DFT results

formula  functional  remark  valence band step from the substrate to the film [eV]  conduction band step from the substrate to the film [eV]
R-3m RbTmS2(10-14) on P21/c As2S3(010)  r²SCAN+rVV10 with HSE06 band edges  4f levels left out  0.916  1.39
Bi₂Te₂Se(0001) (R-3m) covered by CdSe(0001)A (P6₃mc)  r²SCAN+rVV10 with HSE06 band edges  -  -0.750  0.410
LiAlGe(110) (F-43m) covered by ScNbO₄(110) (P2/c)  r²SCAN+rVV10 with HSE06 band edges  -  -4.83  -0.0143
AlInN₂(100) (Pmc2₁) [wurtzite (11-20)] covered by MgGeAs₂(100) (I-42d)  r²SCAN+rVV10 with HSE06 band edges  -  1.95  0.951
Ca₄Bi₂O(001) (I4/mmm) covered by LiOH(001) (P4/nmm)  r²SCAN+rVV10 with HSE06 band edges  -  -5.70  -0.433
GaAs(100) (F-43m) covered by KH(100) (Fm-3m)  r²SCAN+rVV10 with HSE06 band edges  -  -2.13  1.07
AlP(111)A (F-43m) covered by BaO₂H₂(001) (P2₁/c)  r²SCAN+rVV10 with HSE06 band edges  -  -3.66  0.554
P21/c LaTaO4(100) on F-43m AlP(110)  r²SCAN+rVV10 with HSE06 band edges  -  -2.99  -0.255